r2SCAN meta-GGA predicts that Sb-for-Ge/Si substitution at the CoSi2(001)/Si0.5Ge0.5(001) heterointerface (1.62×10¹⁴/cm²) (remark: a nearly equal site gives another shift; the contact is strongly strained; an idealized interface; this method failed its lab check) has an E(solute at interface) − E(solute in bulk Si0.5Ge0.5) of -0.56 eV, an E(solute at interface) − E(solute in bulk CoSi2) of -0.73 eV and a partition energy E_part (in CoSi2 − in Si0.5Ge0.5) of 0.17 eV. r2SCAN meta-GGA predicts that the GaP/Si(001) heterojunction with Be replacing an interfacial Si atom (1.69×10¹⁴/cm²) has an interface segregation energy E_seg with respect to bulk Si of -1.06 eV. r2SCAN meta-GGA gives La substituting for Si at the Si(110)/SiO2 interface (abrupt model) (0.8×10¹⁴/cm²) (remark: an idealized interface; this method failed its lab check) an interface segregation energy E_seg with respect to bulk Si of -3.12 eV. r2SCAN meta-GGA gives O_N at the TiN(111)/GaN(10-10) interface (3.03×10¹⁴/cm²) (remark: the contact is strongly strained; the reference site may not be converged; a lone dopant may differ; an idealized interface; this method failed its lab check on Si and Ge) an E(solute at interface) − E(solute in bulk GaN) of -2.71 eV, an E(solute at interface) − E(solute in bulk TiN) of -1.68 eV and a partition energy E_part (in TiN − in GaN) of -1.02 eV. HSE06 hybrid DFT predicts that In in place of Si at the interface of SiO2 on Si(001), graded model (1.69×10¹⁴ per cm²) (remark: a lone dopant may differ; an idealized interface; this method failed its lab check) has an interface segregation energy E_seg with respect to bulk Si of -0.42 eV. r2SCAN meta-GGA predicts that Sc-for-Ni substitution at the NiSi2/Si interface, NiSi2(001) ∥ Si(001) (1.69×10¹⁴/cm²) (remark: another sort of site lies lower; a lone dopant may differ; an idealized interface; this method failed its lab check) has an E(solute at interface) − E(solute in bulk NiSi2) of -2.18 eV. r2SCAN meta-GGA predicts that Se substituting for Si at the NiSi(101)/Si(111) interface (0.97×10¹⁴/cm²) (remark: an idealized interface; this method failed its lab check) has an interface segregation energy E_seg with respect to bulk Si of -2.65 eV, an E(solute at interface) − E(solute in bulk NiSi) of -2.54 eV and a dopant-induced shift of the electron Schottky barrier of -0.07 eV. r2SCAN meta-GGA gives C substituting for Si at the NiSi2(001)/Si(001) interface (1.69×10¹⁴/cm²) (remark: another sort of site lies lower; an idealized interface; this method failed its lab check) an interface segregation energy E_seg with respect to bulk Si of -0.02 eV, an E(solute at interface) − E(solute in bulk NiSi2) of -2.41 eV, an energy to move the dopant from the silicon interior to the NiSi2 interior of 2.39 eV and a dopant-induced shift of the electron Schottky barrier of 0.14 eV. HSE06 hybrid DFT gives Bi substituting for Si at the NiSi(010)/Si(001) interface (1.69×10¹⁴/cm²) (remark: an idealized interface; the same calculation in r2SCAN failed its lab check) an interface segregation energy E_seg with respect to bulk Si of -0.94 eV, an E(solute at interface) − E(solute in bulk NiSi) of -1.59 eV, an energy to move the dopant from the silicon interior to the NiSi interior of 0.65 eV and a dopant-induced shift of the electron Schottky barrier of -0.23 eV. HSE06 hybrid DFT predicts that interstitially incorporated O at the boundary between C49-TiSi2(131) and the Si(111) substrate (1.3×10¹⁴/cm²) (remark: another sort of site lies lower; an idealized interface; the same calculation in r2SCAN failed its lab check) has an interface segregation energy E_seg with respect to bulk Si of -0.70 eV, a dopant energy at the interface minus that in bulk C49-TiSi2 of -2.76 eV, a transfer energy of the impurity from bulk Si to bulk C49-TiSi2 of 2.06 eV and a dopant-induced shift of the electron Schottky barrier of -0.06 eV. HSE06 hybrid DFT predicts that As substituting for Si at the Si(111)/SiO2 interface (abrupt model) (1.95×10¹⁴/cm²) (remark: an idealized interface; this method failed its lab check) has an interface segregation energy E_seg with respect to bulk Si of -0.09 eV. r2SCAN meta-GGA predicts that As replacing N at the interface between AlN and the GaN(0001) substrate (0.71×10¹⁴/cm²) has an E(solute at interface) − E(solute in bulk GaN) of 0.00 eV, an E(solute at interface) − E(solute in bulk AlN) of -1.44 eV and a change in the band discontinuities ΔEv and ΔEc (AlN minus GaN) of -0.06 eV. r2SCAN meta-GGA predicts that In substituting for Ge or Si at the Ge/Si(110) heterointerface (1.59×10¹⁴/cm²) has an interface segregation energy E_seg with respect to bulk Si of -0.40 eV, an interface segregation energy E_seg with respect to bulk Ge of 0.04 eV and a partitioning energy (bulk Ge minus bulk Si) of -0.45 eV. r2SCAN meta-GGA predicts that Tl in place of Ge or Si at the interface of Si on Si0.75Ge0.25(001) (0.83×10¹⁴ per cm²) (remark: the alloy is an ordered stand-in) has an E(solute at interface) − E(solute in bulk Si0.75Ge0.25) of 0.02 eV and an interface segregation energy E_seg with respect to bulk Si of -0.09 eV.